First-principles data

monoclinic HfO2 (P21/c), F on O's site next to Nb on Hf's site, charge 0, spin 1, on the O site with 3 Hf at a mean 2.08 Å, about C1 symmetry, nucleus: Hf with 7 O at 2.05 to 2.26 Å, 3.35 Å from the atom with the most spin / DD-PBE0 on HSE06 geometries (remark: hardly checked against measurements for such a metal; the isotropic part lacks core polarization) / A_iso(¹⁷⁷Hf): 7.44 MHz / dipolar ¹⁷⁷Hf hyperfine coupling constant T (A∥ = a_iso + 2T): -0.19 MHz